With ωB97M-V/SMD//B3LYP-D4 with no outer waters, we obtain for aqueous [WO2F2(H2O)2] (distorted octahedral, singlet) a minimum W–F Wiberg bond order of 0.62, a max Wiberg BO for W–F bonds of 0.63, a WBI_min(W–O_oxo) of 1.71, a largest Wiberg index of the W–oxido bonds of 1.72, a smallest Wiberg bond order among the W–OH2 bonds of 0.21 and a max Wiberg BO for W–aqua bonds of 0.23.